DFT results

Task: estimate the DFT (r2SCAN) result for CsCdF2I (space group Pmmm, #47).
Answer: theoretical lowest direct band-gap energy E_dir 2.722 eV